When orthorhombic V4W4Sn [Imm2] (P = 4 GPa) is calculated with PBEsol, the DOS near EF (about ±0.2 eV) is 0.942 states/eV per atom.
When rhombohedral RuNi3Ag3Al [R3m] is calculated with PBEsol, the DOS near EF (about ±0.2 eV) is 0.839 states/eV per atom, the DOS spin polarization near EF is -18.10 % and the largest on-site spin moment is 1.002 Bohr magnetons.
We ran TPSS on orthorhombic Y4PtAl3 [Pmm2] ((010) plane strained biaxially by -1.5%) and found that its DOS near EF (about ±0.2 eV) is 0.830 states/eV per atom.
When orthorhombic BaCd3O4 [Cmmm] (cell parameters taken from BaSr3O4) is calculated with r2SCAN, the DOS near EF (about ±0.2 eV) is 0.188 states/eV per atom.
We ran LDA on A15 Mo3Pt (remark: doubtful) and found that its DOS near EF (about ±0.2 eV) is 0.878 states/eV per atom.
When Au2InBi2 [P21/m] is calculated with rMS-RPBEl (remark: doubtful), the DOS near EF (about ±0.2 eV) is 0.349 states/eV per atom.
When rhombohedral Mg4PdCu2 [R-3m] is calculated with BEEF-vdW, the DOS near EF (about ±0.2 eV) is 0.378 states/eV per atom.
We ran r2SCAN on cubic Ti3Sb [Pm-3n] (under biaxial strain of -2.4% in the (001) plane, other dimensions fixed) and found that its DOS near EF (about ±0.2 eV) is 1.518 states/eV per atom and its mean in-plane stress σ∥ (positive = tensile) is -8.176 GPa.